Computed values

[r²SCAN] monoclinic AlGa₂P₃ [Cm]: hole effective mass mh* harmonically averaged over directions = 0.330 m0
[LDA] tetragonal Ni₅Fe₃ [P4/mmm], at p = 3 GPa: net magnetic moment μ = 1.33 μ_B/atom
[r²SCAN] AgCd2AlSe4 [P1], P1 order with 58% unlike pairs: E_form = -0.70 eV per atom
[LDA] monoclinic C₄MnNS₅ [C2/c], at p = 1 GPa: effective mass of electrons = 1.99 m0
[MACE-MPA-0 (machine-learned potential)] Nb2RhCo3 [R-3m] (remark: without LO-TO splitting): maximum zone-center phonon frequency (no LO-TO splitting) = 310 cm^-1
[PBEsol+SOC] rock-salt YAs: DOS within ~0.2 eV of EF = 0.117 states/eV per atom
[r²SCAN] CuPd6Sb2 [P-62m] (remark: doubtful): DOS within ~0.2 eV of EF = 0.473 states/eV per atom
[r²SCAN] χ-Co₃W: net magnetic moment μ = 0.44 μ_B/atom
[PBEsol] tetragonal Ba₂OSe [P4/nmm]: E_form = -2.25 eV per atom
[PBEsol] hexagonal V₂MgB₆ [P6/mmm]: C33 = 427.8 GPa, C44 = 216.4 GPa, isotropic Poisson ratio (VRH) = 0.138, aggregate compressional wave velocity VP = 11.30 km s⁻¹, polycrystalline transverse sound velocity = 7.321 km s⁻¹, ΘD (elastic) = 1192 K
[HSE12] Ta2Nb2Ni5 [Immm]: theoretical E_gap = 0.00 eV
[r²SCAN] PdGeS [Pca21] (remark: doubtful: the gap is so narrow that the bands may be inverted): effective mass of electrons = 0.15 m0
[PET-MAD-S 1.6 (machine-learned potential)] tetragonal Y₃Mg₂ [P4/mmm], at p = 4.5 GPa: mean atomic volume = 26.2 Å^3/atom
[vdW-DF-cx] orthorhombic Al₆VTa [Cmmm], +2% (010) biaxial strain: DOS within ~0.4 eV of EF = 0.255 states/eV per atom
[LDA] Y2CBrCl [Cm], Cm order (remark: doubtful): hole effective mass mh* harmonically averaged over directions = 1.008 m0
[HSE06] monoclinic Zr₄N₅ [C2/m]: theoretical E_gap = 0.00 eV
[r2SCAN+D3(BJ)] orthorhombic TiMoZrHfO₈ [P222], +1.6% uniaxial deformation along [010], cell otherwise fixed: net magnetic moment μ = 0.17 μ_B/atom
[sX-LDA] tetragonal NiCs₂BrCl₅ [I4mm], +2.4% (001) biaxial strain (remark: doubtful): hole effective mass mh* harmonically averaged over directions = 2.019 m0
[HSE06] trigonal Al₂AuPd [P3̄m1] (remark: doubtful: it includes the strain energy of another functional's geometry): E_form = -0.57 eV per atom
[WC] monoclinic BiYO₂Te [P2₁/m]: hole effective mass mh* harmonically averaged over directions = 0.377 m0
[r2SCAN+rVV10] monoclinic SnAs [C2/m]: Sn-site bond length averaged over the 4 nearest neighbours = 2.702 angstrom
[OFR2] tetragonal SnGaPt₄Y₄ [P4/m]: DOS within ~0.4 eV of EF = 0.564 states/eV per atom
[r2SCAN+D3(BJ)] triclinic C₄H₁₂F₄O₂Se₂Sn₂ [P1̄], at p = 2 GPa: longest O–X distance (X = first-shell neighbor) = 1.714 angstrom, ΔV/V0 = -10.36 %
[HSE06] monoclinic CdAg₂GeS₃Se [Cm]: ΘD (elastic) = 219.9 K